compound	symmetry	system	functional	remark	formation enthalpy [eV]
HfTi3Al2C2	P3m1	neutral interstitial C (C(i)), 32-atom cell, from the pure elements	PET-OMat-S (machine-learned potential)	-	0.81
WGeAs	C2/m	neutral Ge interstitial, 36-atom cell, from the pure elements	GGA-PBEsol	-	4.01
TaPd9Sb2	P4/mmm	neutral Sb vacancy, 24-atom cell, from the pure elements	PET-OMAD-S (machine-learned potential)	-	1.64
MgMnCr4Se8	F-43m	neutral Cr vacancy (V(Cr)), 28-atom cell, from the pure elements	r²SCAN	-	4.17
CdZn2Se2Te	Cm	neutral Se vacancy (V(Se)) (next to 1 Cd and 3 Zn), 36-atom cell, from the pure elements	HSE	doubtful: it includes the strain energy of another functional's geometry	3.37
ZnC	P-3m1	neutral Zn vacancy (V(Zn)), 36-atom cell, C-rich	PET-OMAD-S (machine-learned potential)	doubtful: it includes the strain energy of another functional's geometry	1.14
C15 ZrCr2	Fd-3m	neutral Cr vacancy (V(Cr)), 24-atom cell, Cr-rich	GGA-PBEsol	-	3.53
MgCdS2	P3m1	neutral Mg interstitial, 32-atom cell, from the pure elements	r²SCAN	-	1.47